DFT results

formula  case  theory  remark  result
baddeleyite-type hafnium(IV) oxide  O self-interstitial adjacent to Si at the Hf position, charge state 0, at the O site coordinated by 4 Hf at 2.14–2.25 Å  r²SCAN  such values missed their lab check, which had only other elements  ΔE_B(Hf 4f) w.r.t. perfect bulk (initial-state approx., 1 atom, 3.1 Å from defect center) 0.00 eV; ΔE_B(Hf 4f) w.r.t. perfect bulk (initial-state approx., 1 atom, 3.2 Å from defect center) -0.21 eV; initial-state Hf 4f ΔBE referenced to the defect-free host (1 atom, distance to defect center 3.7 Å, algebraic minimum over 2 nonequivalent sites at that distance) -0.23 eV; Hf 4f BE shift vs. defect-free bulk in the initial-state approximation (single atom 3.7 Å from the defect centre, higher-valued of 2 environments at this distance) -0.03 eV; initial-state Hf 4f ΔBE referenced to the defect-free host (1 atom, distance to defect center 3.8 Å, algebraic minimum over 2 nonequivalent sites at that distance) 0.10 eV; Hf 4f BE shift vs. defect-free bulk in the initial-state approximation (single atom 3.8 Å from the defect centre, higher-valued of 2 environments at this distance) 0.29 eV
a-Si3N4 with 4.3 NH2/nm² and 4.3 NH/nm²  etch step (*N)Si(OH)3 + H2O(g) → *NH + Si(OH)4(g) (H2O breaking the last Si-N back bond; once the site has reacted with 2 H2O), reaction site: Si, initial bonds to O: 1.62, 1.64 and 1.64 Å, to N: 1.75 Å, bond broken: 1.75 Å, cell area: 1.16 nm²  HSE06-D3(BJ)//r2SCAN+rVV10 with a ωB97M-V cluster correction  not checked against measurements; its edge-sharing tetrahedra may be unusually reactive; one patch of a glass that a learned potential made; one site of one small amorphous model; the surface is metastable, as it has a lower form  reaction energy from separated reactants to separated products 0.11 eV; reaction energy from separated reactants to adsorbed products -1.07 eV; desorption energy E_des of the volatile product 1.19 eV
bare RuAl(110)  surface Ru atom (bonded to 6 Al and 4 Ru, and to N and O of the adsorbate; level with the adsorbate-free surface's top heavy atom) beside reacted NO (split into N (on Al and Ru) and O (on Al and Ru)), coverage 1.00 per nm²  r2SCAN ΔSCF on r2SCAN+rVV10 geometries  its lab check passed, but had no case like this; its calibration, in a metal, may not carry over; other products may be lower  Ru 3d5/2 core-electron binding energy (CEBE) from E_F on a scale anchored to one measured line 279.38 eV
amorphous InGaZnO4  O atom (bonded to 2 In, 1 Ga and 1 Zn; 2.80 Å from the defect) at interstitial H (charge -1; as H on metal; nearest metals In at 1.9 Å, In at 1.9 Å, Ga at 2.8 Å, Ga at 2.8 Å and Zn at 3.2 Å)  r²SCAN  such values missed their lab check; a learned potential made the glass; usually not the lowest form at this charge; includes a lasting rearrangement of the glass  oxygen-17 quadrupolar coupling C_Q -2.27 MHz; η (EFG) 0.40
aqueous oxidation of the Si-H bond of Si(SiH3)(CH3)(OH)-H (a cluster model of silicon with carbon) by peracetic acid  with 3 extra explicit solvent waters and 1 molar etchant, an alternative (concerted oxidation) to the lowest-lying pathway found  ωB97M-V/C-PCM//B3LYP-D4  this method missed its lab check; probably too high, as this functional overestimates saddles with a long O-O bond  effective activation Gibbs energy at 25 °C (maximum rise above the lowest preceding minimum, reactants included) 127.5 kJ/mol
clean TiN(100)  C atom (bonded to 3 H and N; one of 2 alike) of intact adsorbed HNMe2, 0.86 nm⁻² coverage  r2SCAN on r2SCAN+rVV10 geometries  -  Bader charge on C in the ground state 0.34 e; difference between the highest and lowest initial-state C 1s shifts of like atoms 0.06 eV
vacant O site near the interface of amorphous Al2O3 on bixbyite-phase In2O3(001)  4.7 Å into the bixbyite In2O3 from interface 1, at a site bonded to 4 In  r²SCAN  one site in one model; the same calculation in HSE06 missed its lab check  effective correlation energy U for defect charge q = +1 0.18 eV
amorphous Ta2O5 with 4.7 OH per nm²  reaction O-H* + Ru(EtCp)(NC4H4) → O-Ru(NC4H4)* + EtCpH (Ru(EtCp)(NC4H4) = (ethylcyclopentadienyl)(pyrrolyl)ruthenium), 1.27 nm² cell  rev-vdW-DF2//r2SCAN+rVV10  r2SCAN+rVV10 missed its lab check on barriers; one patch of a glass that a learned potential made; the slab has a lower form  activation barrier from the adsorbed state 2.15 eV; transition-state energy relative to the separated reactants 0.39 eV
H/Si(001)-(2×1) with unrebonded SB-type steps  reaction BCl3(g) + H* → BCl2* + HCl(g) (exchange with a surface group; the two bonds swap partners) at a surface Si atom at a step's edge, 4.73 nm² surface cell  ωB97M-V//r2SCAN+rVV10 with a CCSD(T) cluster correction  not checked against measurements  activation energy from the adsorbed state 2.21 eV; transition-state energy relative to the separated reactants 1.86 eV; reverse activation barrier measured from the adsorbed final state 1.58 eV; max(E_j − E_i) over all states i and later states j of the reaction path, including the desorbed state 2.21 eV
HF_ads → F_ads + H_ads on CoSi2(111), Si-terminated  -  RPBE//rev-vdW-DF2  not checked against measurements  ΔE_rxn (species adsorbed separately) -1.03 eV
M-phase (P21/c) Hf0.5Zr0.5O2 (-111) film with 5 layers of metal ions and vacuum on both sides  Hf planes alternating with Zr planes, H2O coverage: 3 per 44 Å² cell on each face  one-shot HSE06 on r2SCAN+rVV10 orbitals and geometries  the same calculation in r2SCAN+rVV10 missed its lab check  surface energy γ (mean of both faces, relative to the crystal and free H2O at 0 K) -0.07 J/m2; E_ads per H2O on the clean slab (negative if exothermic) -1.050 eV
SiO2(101) surface in the α-cristobalite phase with a silanol number of 4.9 OH/nm² (single silanols)  etch step (*CH2)(*O)2SiF + HF(g) + H2O(g) → (*CH2)(*O)SiF2 + *OH + H2O(g) (HF breaking the Si-O back bond, with H2O as the proton's relay; CH2 in place of one of the site's O neighbours), 1.63 nm² surface cell  RPBE//r2SCAN+rVV10  not checked against measurements; a better way to the gas may need less  desorption energy E_des of the volatile product 0.13 eV